Lu2Fe3O7(0001) (P6_3/mmc)
functional: r2SCAN
γ_surf: 0.79 J m⁻²

chalcopyrite zinc tin phosphide(2 1 1)
functional: r2SCAN
γ_surf: 0.85 J m⁻²

BaIr2In3 (Cmcm), (110) surface
functional: r2SCAN+rVV10
γ_surf: 1.05 J m⁻²

antiperovskite Mn3RhN (Pm-3m), (210) surface
functional: r2SCAN
γ_surf: 1.87 J m⁻²